When an O atom (bonded to 2 In and 1 Ga at 1.81 to 2.10 Å) in InGaZnO$_4$ in the amorphous phase (pristine structure from quench run 8) is calculated with LAK on r2SCAN geometries (remark: such values missed their lab check; a learned potential made the glass), the nuclear quadrupole coupling constant C_Q of ¹⁷O is 5.24 MHz.